Computed values

When bis(ethylcyclopentadienyl)ruthenium adsorbed on a full inhibitor layer of iodoethane (bound by EtI → C2H5* + I*; 2.7 per nm²) on bare (111) face of copper (cell footprint 1.48 nm²) is calculated with r²SCAN+rVV10, the shortest H–I distance between the molecule and an inhibitor (H in the molecule, I in the inhibitor) is 3.04 Å, the z(Ru, precursor) − z(top heavy atom, undisturbed layer) is 3.6 Å and the sum of the Bader net atomic charges over the adsorbed molecule is -0.03 e.